DFT results

[DFT-HSE06] MgSrH4 (Cmc2_1, orthorhombic), P = 2 GPa: calculated E_gap = 3.6 eV